Simulation summary

At the PBE level, a 2D form of niobium(IV) selenide (remark: without LO-TO splitting) shows a highest zone-center phonon of 285 cm-1.

According to SevenNet-0 (machine-learned potential), MoNiSi (space group F-43m) has a volume of 14.4 Å³/atom.

At the PBE level, PdFe (space group R-3m, no. 166) (remark: not the ground state) shows a magnetic moment of 0.00 μB/atom. Experimentally, PdFe (disordered fcc, Fm-3m) has a saturation moment per atom of 1.5 μB (298 K, atomically disordered).

At the WC level, Cu3Au-type AuAg3 shows a density of states within about 0.2 eV of the Fermi level of 0.261 states/eV per atom.

At the PBEsol level, ScAl2B2N5 (space group R3m, no. 160) shows a formation energy of -0.99 eV/atom.

At the PBE level, HoCrB4 (space group Pbam, no. 55) shows a formation energy of -0.68 eV/atom.

According to PBEsol, ZnCdSSe (space group Pm, no. 6) (+1% strain applied along the [010] axis) has a hole mass (harmonic mean over directions) of 0.239 m_e.

According to LDA, HgZnS2 (space group P3m1) (at 8 GPa) has a calculated band gap of 0.00 eV.

According to PBEsol, CoFe (space group R-3m, no. 166) has a magnetic moment of 2.02 μB/atom. In the lab, CoFe (Pm-3m) shows a saturation moment per atom of 2.42 μB (ordered alloy).

According to PBEsol, MgZn3S4 (space group P3m1, no. 156) has a lowest optical phonon at the zone centre (negative if imaginary) of 50.27 cm⁻¹.

According to LDA, CuAu-ordered AISe (remark: doubtful) has a shear modulus (Hill average) of 13.95 GPa, a Young's modulus (Hill average) of 38.87 GPa, an elastic constant C11 of 84.20 GPa, an elastic constant C12 of 42.74 GPa, an elastic constant C13 of 54.90 GPa and an elastic constant C33 of 74.49 GPa.

At the PBEsol level, Pb2SbVO6 (space group Pmm2, no. 25) shows a density of states within about 0.2 eV of the Fermi level of 0.305 states/eV per atom, a spin polarisation near the Fermi level of 80.93 % and a largest spin moment on one atom of 1.128 μB.

According to PBEsol, ScVGa2 (space group Pmmm, no. 47) has a density of states within about 0.2 eV of the Fermi level of 0.740 states/eV per atom and a mean Fermi velocity of 2.960 10⁵ m/s.

According to PBE+D3(BJ), WReS3Te (space group P3m1, no. 156) has a density of states within about 0.2 eV of the Fermi level of 0.444 states/eV per atom, a spin polarisation near the Fermi level of 4.46 % and a largest spin moment on one atom of 0.218 μB.

According to r2SCAN, FeCr2Se4 (space group C2/m, no. 12) has a volume of 16.0 Å³/atom.

At the rev-vdW-DF2 level, CdZnTe2 (space group P-4m2, no. 115) (remark: without LO-TO splitting) shows a highest zone-center phonon of 147 cm-1.